First-principles data

| Crystal | System | Theory | Remark | Result |
|---|---|---|---|---|
| tetragonal (P42/nmc) ZrO2 with In on 3.12% of the cation sites and Nb on 3.12% of the cation sites | stress-free, one quasi-random Zr30InNbO64 cell | r2SCAN+rVV10 | - | mass density ρ 6.122 g/cc; effective polar optical phonon frequency 200 cm⁻¹ |
| charge-compensated Lu-doped tetragonal Hf0.5Zr0.5O2 (P42/nmc) with Lu on 6.25% of cation sites and vacancies on 1.56% of O sites | clamped to the polar phase's (111) plane at +2% biaxial strain, in its own lowest orientation, one quasi-random Hf15Zr15Lu2O63 cell | r2SCAN+rVV10 | the tetragonal cell is distorted, and is tetragonal only on average | mass density ρ 8.245 g/cc; effective polar optical phonon frequency 223 cm⁻¹ |
| gadolinium- and germanium-doped Pca2_1 ZrO2 with the two dopants on 6.25% and 3.12% of the cation sites respectively and 1.56% of the O sites vacant for charge compensation | stress-free, one quasi-random Zr29Gd2GeO63 cell | r2SCAN+rVV10 | - | mass density ρ 6.117 g/cc; effective polar optical phonon frequency 282 cm⁻¹ |
| wurtzite AlN alloyed with Ca and Ge at 12.5% and 12.5% of the cation sites, respectively | stress-free, one quasi-random Al36Ca6Ge6N48 cell | r2SCAN+rVV10 | - | mass density ρ 3.579 g/cc; effective polar phonon frequency perpendicular to c 598 cm⁻¹; effective polar optical phonon frequency parallel to the c axis 564 cm⁻¹ |